Calculated properties

* HgZnS2 in P3m1, No. 156, uniaxially strained by +0.8% along [0001]: PET-MAD-S 1.6 (machine-learned potential) minimum optical phonon frequency ω_min at the Γ point (imaginary modes negative) 38.20 1/cm
* ZrTi3O8 in C222, No. 21, biaxially strained by +1.2% in the (100) plane: rigid-ion Morse (force field) average volume per atom 12.3 Å3/atom
* MnCoSn2O6 in R3, No. 146, biaxially strained by -2.4% in the (0001) plane: PBEsol magnetization M 0.19 μ_B/atom
* W2Mo2Ge3Si5 in Amm2, No. 38: PBE density of states within about 0.4 eV of the Fermi energy 0.165 states/eV per atom
* Li2VNbO6 in R-3, No. 148: PBEsol formation energy -2.42 eV/atom
* Al3BP2As2 in Pmm2, No. 25: PBE (remark: without LO-TO splitting) highest Γ-point phonon frequency 591 1/cm
* HfV2Si2 in Pbcm, No. 57: PBE magnetization M 0.00 μ_B/atom
* CoPd3Si4 in Pm, No. 6, biaxially strained by +2.4% in the (001) plane: PBEsol average volume per atom 14.0 Å3/atom
* purple plague (Al2Au): PBE (remark: without LO-TO splitting) highest Γ-point phonon frequency 251 1/cm
* WMo3 in P2/m, No. 10, biaxially strained by -0.75% in the (001) plane: EAM (force field) average volume per atom 15.6 Å3/atom
* RbCaInP2 in P-4m2, +1.2% biaxial strain in the (001) plane: MACE-MPA-0 (machine-learned potential) (remark: without LO-TO splitting) highest Γ-point phonon frequency 267 1/cm
* Mn2AlTaO6 in Fm-3m, No. 225: PBEsol (remark: not the ground state) electron band mass 0.27 m_0
* AgCu4NiSn2 in Pm, No. 6, biaxially strained by +0.8% in the (010) plane: PBEsol average volume per atom 14.4 Å3/atom
* NaLaRu2O6 in Imm2, No. 44: TPSS magnetization M 0.40 μ_B/atom
* Mg4Bi2O9 in P-3c1: PET-MAD-S 1.6 (machine-learned potential) compression modulus 141 GPa
* La2LuAl3Se9 in Cmmm, No. 65, under 6 GPa pressure: PBE average volume per atom 22.4 Å3/atom
* MoWS4 in P-6m2, No. 187, biaxially strained by -1% in the (0001) plane: PBE+D3(BJ) E_strain 3.441 meV/atom, ⟨σ_∥⟩ (tension positive) -3.048 GPa
* SnGe2C in P3m1, No. 156: rev-vdW-DF2 average volume per atom 19.1 Å3/atom
* Ca2ZrTiO4S2 in I4mm, No. 107: r2SCAN (remark: doubtful: it includes the strain energy of another functional's geometry) formation energy -3.03 eV/atom
* SrPbF4 in P4/mmm, No. 123: PBE computed bandgap energy 4.24 eV
* RbLiAu2 in P4/mmm, No. 123: r2SCAN (remark: doubtful) Fermi-surface average of v_F 6.345 10⁵ m/s
* AgNiAl in R3m: EAM (force field) (remark: doubtful: it relaxed to a cell whose proportions differ from the given one's by over 8%; without LO-TO splitting) highest Γ-point phonon frequency 262 1/cm
* Ca2BiNbO6 in Amm2: r2SCAN (remark: doubtful) m_h* (harmonic average over directions) 1.674 m_0
* Mo4S7Se in Pm, +0.75% uniaxial strain along [010]: GLLB-SC computed smallest valence-to-conduction band gap at the same k-point 1.711 eV